First-principles data

- Cs2In4O7 in P-31m: DFT-HSE06 computed band-gap energy 3.02 eV
- Y6ZnSe5 in C2/m: DFT-HSE06 computed band-gap energy 0.00 eV
- La2ScAlO6 in P2_1/c: DFT-HSE06 computed band-gap energy 5.91 eV
- Cs2GeOSeS in C2/m: DFT-HSE06 computed band-gap energy 3.62 eV